Computed values

Task: estimate the PBE result for the titanium(II) selenide(010) surface [Pnma] (6.8 Å thick film) (remark: doubtful: it includes the strain energy of another functional's geometry).
Answer: specific surface energy 0.95 J m-2